DFT results

Formula & Symmetry & Case & Method & Result \\
\hline
aluminium monoxide & Imm2 & on the lattice of GaO & PBEsol & mean nearest-neighbor separation 1.834 Å; mean bond length between the Al site and its 3 nearest neighbours 1.850 Å \\
BeZnSe2 & R3m & +3% uniaxial strain along [0001], other dimensions held & r2SCAN & mean nearest-neighbor separation 2.322 Å; shortest Zn–X distance (X in the first shell) 2.422 Å; maximum first-shell bond length around zinc 2.487 Å \\
Ti6AgGe & P-6m2 & on the lattice of Ti6AgSn & r2SCAN & mean nearest-neighbor separation 2.861 Å; mean bond length between the Ge site and its 12 nearest neighbours 2.894 Å \\
Sr2Pd2Ag & Immm & +2.25% shear strain between [010] and [100] & r2SCAN & mean nearest-neighbor separation 2.903 Å; shortest Ag–X distance (X in the first shell) 2.765 Å; maximum first-shell bond length around silver 2.798 Å \\
cadmium telluride & - & +1.5% shear strain between [001] and [110] & HSE06 & mean nearest-neighbor separation 2.837 Å; shortest Te–X distance (X in the first shell) 2.837 Å; maximum first-shell bond length around tellurium 2.847 Å \\
SnGeTiO6 & P312 & on the lattice of SnGeSiO6 & HSE06 & mean nearest-neighbor separation 1.868 Å; mean bond length between the Ti site and its 6 nearest neighbours 1.892 Å \\
Ta2MoO8 & Cmm2 & on the lattice of V2MoO8 & r2SCAN & mean nearest-neighbor separation 1.803 Å; mean bond length between the Ta site and its 5 nearest neighbours 1.912 Å \\
Pd7Al & Fm-3m & on the lattice of Ag7Al & r2SCAN & mean nearest-neighbor separation 2.886 Å; mean bond length between the Pd site and its 12 nearest neighbours 2.886 Å \\
In2AlAs3 & C2221 & on the lattice of In2AlP3 & r2SCAN & mean nearest-neighbor separation 2.437 Å; mean bond length between the As site and its 4 nearest neighbours 2.496 Å \\
Cd2Zn2SeS3 & C2 & on the lattice of Mg2Zn2SeS3 & r2SCAN & mean nearest-neighbor separation 2.363 Å; mean bond length between the Cd site and its 4 nearest neighbours 2.526 Å \\
HgGa2S2Se2 & C2 & +4.5% shear strain between [100] and [010] & r2SCAN & mean nearest-neighbor separation 2.366 Å; shortest Se–X distance (X in the first shell) 2.398 Å; maximum first-shell bond length around selenium 2.668 Å \\
ScAu4 & I4/m & +2.4% uniaxial strain along [110], other dimensions held & r2SCAN & mean nearest-neighbor separation 2.899 Å; shortest Au–X distance (X in the first shell) 2.891 Å; maximum first-shell bond length around gold 3.084 Å \\
K2TeO4 & I4/mmm & on the lattice of Rb2TeO4 & r2SCAN & mean nearest-neighbor separation 2.182 Å; mean bond length between the K site and its 9 nearest neighbours 2.899 Å \\
Cs4BeSb2 & R-3m & on the lattice of Cs4BeAs2 & r2SCAN & mean nearest-neighbor separation 3.025 Å; average Sb-site bond length (first coordination sphere) 2.222 Å \\
Hf2V3NbN6 & P-6m2 & on the lattice of Hf2Ta3NbN6 & r2SCAN & mean nearest-neighbor separation 2.207 Å; mean bond length between the V site and its 6 nearest neighbours 2.176 Å \\
zinc-blende ZnSe & F-43m & +3.6% shear strain between [110] and [001] & r2SCAN & mean nearest-neighbor separation 2.440 Å; shortest Zn–X distance (X in the first shell) 2.440 Å; maximum first-shell bond length around zinc 2.467 Å \\